Crystal, Case, Method, Remark, Ligand-uptake reaction energy [eV]
β-ZrF4 (-111) surface, "reaction ZrCl2* + F* + SiCl4(g) → ZrCl3* + SiFCl3(g) at a top Zr atom (originally bonded to 6 F), 1.80 nm² supercell", r2SCAN+rVV10, not checked against measurements; a state may be metastable, -0.06
GaF3(01-12) with an extra GaF3 formula unit, "reaction Ga* + F* + Al(CH3)3(g) → Ga(CH3)* + AlF(CH3)2(g) at the added Ga atom (originally bonded to 6 F), 2.01 nm² supercell", rev-vdW-DF2//r2SCAN+rVV10, not checked against measurements, -1.74
bare monoclinic ZrO2(-111), "reaction Zr* + CH3COOH(g) → Zr(CH3COO)* + H* (on O) at a top Zr atom (originally bonded to 6 O), 1.33 nm² cell", RPBE//r2SCAN+rVV10, not checked against measurements, -1.44
(10-14) NiCl2, "reaction Ni(NH3)* + NH3(g) → Ni(NH3)2* at a top Ni atom (originally bonded to 5 Cl), 1.44 nm² supercell", ωB97M-V//r2SCAN+rVV10, not checked against measurements, -0.72
non-crystalline AlOF, "reaction Al* + F* + SiCl4(g) → AlCl* + SiFCl3(g) at a top Al atom (originally bonded to 4 F and 2 O), 1.39 nm² supercell with the surface rebuilt", ωB97M-V//r2SCAN+rVV10, not checked against measurements; one site of one small amorphous model, -0.34
(110) MgF2, "reaction Mg(CH3)* + F* + Al(CH3)3(g) → Mg(CH3)2* + AlF(CH3)2(g) at a top Mg atom (originally bonded to 5 F), 1.58 nm² supercell", rev-vdW-DF2//r2SCAN+rVV10, not checked against measurements; a state may be metastable, 1.46
"surface-fluorinated wurtzite ZnO(10-10), θ(F) = 11.9 nm⁻²", "reaction Zn(hfac)* + F* + Hhfac(g) → Zn(hfac)2* + HF(g) at a top Zn atom (originally bonded to 4 F and 1 O), 1.34 nm² supercell", RPBE//r2SCAN+rVV10, "not checked against measurements; the surface is metastable, as it has a lower form", 1.06
fivefold-coordinated site on the α-AlF3 (01-12) surface, "reaction Al* + F* + NH3(g) → Al(NH2)* + HF(g) at a top Al atom (originally bonded to 5 F), 1.92 nm² supercell", RPBE//r2SCAN+rVV10, not checked against measurements, 0.59
LaF3(0001), "reaction LaI2* + F* + SiI4(g) → LaI3* + SiFI3(g) at a top La atom (originally bonded to 9 F), 1.33 nm² cell", rev-vdW-DF2//r2SCAN+rVV10, not checked against measurements, -0.48
fluorinated α-Al2O3 (0001) surface with an F coverage of 10.2 nm⁻², "reaction AlBr2* + F* + SiBr4(g) → AlBr3* + SiFBr3(g) at a top Al atom (originally bonded to 3 F and 3 O), 1.37 nm² supercell with the surface rebuilt", rev-vdW-DF2//r2SCAN+rVV10, "not checked against measurements; a state may be metastable; the starting site has a lower form; the surface has many rebuilt forms, and lower ones may exist", -0.04
fluorinated bixbyite Y2O3(111) with 3.1 F/nm², "reaction YCl* + F* + SiCl4(g) → YCl2* + SiFCl3(g) at a top Y atom (originally bonded to 3 O and 3 F), 1.94 nm² supercell", r2SCAN+rVV10, not checked against measurements; a state may be metastable, -0.48
fluorinated anatase TiO2(101) (10.3 F nm⁻²), "reaction TiCl3* + F* + HCl(g) → TiCl4* + HF(g) at a top Ti atom (originally bonded to 4 O and 2 F), 1.16 nm² supercell", RPBE//r2SCAN+rVV10, not checked against measurements; a state may be metastable, 0.40
amorphous HfO2 with 6.7 F per nm², "reaction HfH2* + F* + H2(g) → HfH3* + HF(g) at a top Hf atom (originally bonded to 5 F and 1 O), 1.19 nm² cell", HSE06-D3(BJ)//r2SCAN+rVV10, "not checked against measurements; one patch of a glass that a learned potential made; the surface is metastable, as it has a lower form", 1.87
bare (01-12) face of alpha-phase Fe2O3, "reaction Fe* + Hacac(g) → Fe(acac)* + H* (on O) at a top Fe atom (originally bonded to 5 O), 1.35 nm² supercell", RPBE//r2SCAN+rVV10, not checked against measurements, -0.35
CuCl2(001), "reaction Cu(acac)* + Cl* + Hacac(g) → Cu(acac)2* + HCl(g) at a top Cu atom (originally bonded to 4 Cl), 1.67 nm² cell", r2SCAN+rVV10, "not checked against measurements; a lower magnetic state may exist; a state is an ion pair, not a neutral adsorbed molecule; a state may be metastable; an electron also moves, which the equation doesn't show; its electronic state is in doubt", 0.41
(10-14) MnCl2, "reaction Mn(CH3)* + Cl* + CH4(g) → Mn(CH3)2* + HCl(g) at a top Mn atom (originally bonded to 5 Cl), 1.58 nm² supercell", ωB97M-V//r2SCAN+rVV10, not checked against measurements; a state may be metastable, 2.70
HfF4(100), "reaction Hf(HCOO)2* + F* + HCOOH(g) → Hf(HCOO)3* + HF(g) at a top Hf atom (originally bonded to 6 F), 1.52 nm² cell", ωB97M-V//r2SCAN+rVV10, not checked against measurements, -0.59
fluorinated bixbyite In2O3(111) with 3.4 F/nm², "reaction In* + F* + Ga(NMe2)3(g) → In(NMe2)* + GaF(NMe2)2(g) at a top In atom (originally bonded to 3 O and 3 F), 1.78 nm² supercell", r2SCAN+rVV10, not checked against measurements, 0.06
fivefold-coordinated site on ScF3(100), "reaction Sc* + F* + C2H6(g) → Sc(C2H5)* + HF(g) at a top Sc atom (originally bonded to 5 F), 1.62 nm² supercell", rev-vdW-DF2//r2SCAN+rVV10, not checked against measurements, 2.95
InF3(01-12), "reaction InCl2* + F* + SiCl4(g) → InCl3* + SiFCl3(g) at a top In atom (originally bonded to 6 F), 1.17 nm² cell", HSE06-D3(BJ)//r2SCAN+rVV10, not checked against measurements; a state may be metastable, -0.47
"fluorinated β-Ga2O3(010), with 11.6 F per nm²", "reaction Ga(acac)2* + F* + Hacac(g) → Ga(acac)3* + HF(g) at a top Ga atom (originally bonded to 3 F and 2 O), 1.37 nm² cell", RPBE//r2SCAN+rVV10, "not checked against measurements; a state may be metastable; crowded by its periodic images; the surface is metastable, as it has a lower form", 2.01
fluorine-terminated m-HfO2(-111) with a F surface density of 18.3 nm⁻², "reaction HfBr* + F* + SiBr4(g) → HfBr2* + SiFBr3(g) at a top Hf atom (originally bonded to already come out onto the surface, 6.3 Å from its site, and has 6 F), 1.31 nm² supercell with the surface rebuilt", HSE06-D3(BJ)//r2SCAN+rVV10, "not checked against measurements; the surface has many rebuilt forms, and lower ones may exist; the surface is metastable, as it has a lower form", -0.29
(111) CaF2, "reaction Ca* + F* + HBr(g) → CaBr* + HF(g) at a top Ca atom (originally bonded to 7 F), 1.52 nm² supercell", HSE06-D3(BJ)//r2SCAN+rVV10, not checked against measurements, -0.45
CoCl2(10-14), "reaction Co(py)* + pyridine(g) → Co(py)2* (py = pyridine) at a top Co atom (originally bonded to 5 Cl), 1.49 nm² cell", rev-vdW-DF2//r2SCAN+rVV10, not checked against measurements, -0.66